Formula	Symmetry	System	Theory	Calculated band gap [eV]
HfZrO4	P-4m2	-	HSE	5.74
CaMg2Se3	Immm	-	HSEsol	3.13
MgCd4Hg3Se8	P3m1	in the MgCd4Hg3S8 lattice	HSE	1.00
half-Heusler ScRhTe	-	-	r²SCAN	0.79
Hf2S	P-3m1	-	HSE12+SOC	0.00
HfZr2TiO8	P-42m	-	HSE	5.17
BaLu2Se3	P-3m1	-	GGA-PBEsol	0.00
CuBC4N4	P-43m	(001)-plane biaxial strain: -2.4%, cell clamped out of plane	HISS	5.52
Sb2Se2Te	R-3m	applied [11-20]–[0001] shear of +4.5%	r²SCAN+D3(BJ)	0.48
CdHg3Te4	I-42m	in the MgHg3Te4 lattice	HSE12	0.56
CoPt2Pd2	I4mm	in the CoPt2Ni2 lattice	PBEsol+DMFT	0.00
GaAl3PAs3	Cm	-1% biaxial strain in the (010) plane	HSE	2.03
In2Al3P2As3	R3m	-	GGA-PBEsol	0.82
ZnCd3P8	P1	-	HSE	2.00
RhAsSe	P2_13	-	HSE	1.52
MoAlB4	P6/mmm	-	rSCAN	0.00